Simulation summary

LaCu4Ni [Cmmm]; PBEsol; volume: 14.9 Å³/atom
CdSCl [P2$_1$/m]; PBE+D3(BJ) (remark: doubtful); β of the conventional cell: 99.87 °